Simulation summary

Compound; Symmetry; Case; Functional; Result
Cu2Al2Se3Te; Pm; -; rev-vdW-DF2; electronic density of states near the Fermi level (within about 0.2 eV) 0.078 states/eV per atom
BaPbAu2As2; P-3m1; -; PET-OMat-S (machine-learned potential); "G_VRH 25.70 GPa; VRH-averaged elastic modulus E 66.90 GPa; elastic stiffness constant C11 111.1 GPa; elastic stiffness constant C12 56.93 GPa; elastic stiffness constant C13 33.63 GPa; elastic stiffness constant C33 64.82 GPa"
Sn2Pb3Si3; Amm2; -0.75% biaxial strain in the (001) plane; DFT (r2SCAN); mean atomic volume 31.0 Å³/atom
CrInAl2; I4/mmm; -; DFT-PBEsol; ΔEf 0.09 eV/atom
MnPd5Si; P4/mmm; -; DFT-PBEsol; net spin moment 0.57 μB/atom
MnFe4Pd2Ni; P4/mmm; -; DFT (r2SCAN); "electronic density of states near the Fermi level (within about 0.2 eV) 0.629 states/eV per atom; DOS spin polarization near EF -57.83 %; largest atomic spin magnetic moment 3.566 Bohr magnetons"
MnAu8Cu2; C2/m; under biaxial strain of +1.5% in the (100) plane, other dimensions fixed; HSEsol; "electronic density of states near the Fermi level (within about 0.4 eV) 0.246 states/eV per atom; DOS spin polarization near EF -1.91 %; largest atomic spin magnetic moment 4.512 Bohr magnetons"
Ga3B3P2Sb4; Cm; -; hybrid DFT (HSE06); computed direct band gap 0.939 eV